Simulation summary

Task: estimate the DFT (r2SCAN) result for an O atom (bonded to 3 In and 1 Ga; 3.54 Å from the defect) at an O vacancy holding one H (charge -1; as H on metal; the missing O was bonded to 2 In and 1 Zn; nearest metals In at 2.0 Å, In at 2.1 Å, Zn at 2.7 Å, Zn at 3.5 Å and In at 3.6 Å) in amorphous InGaZnO4 of low density (5.53 g/cm³) (remark: not checked against measurements; a learned potential made the glass; it may ionize in a larger cell; metals trap two of the electrons, and in HSE06 such forms are almost never as stable as charge +1; without the cell's charged background, about 0.2 eV higher per unit of positive charge; with the core hole its sign may differ).
Answer: O 1s binding energy shift in the initial-state approximation, relative to the O mean in the pristine film 0.22 eV and initial-state oxygen 1s core-electron binding energy minus that of the same atom without the defect -0.01 eV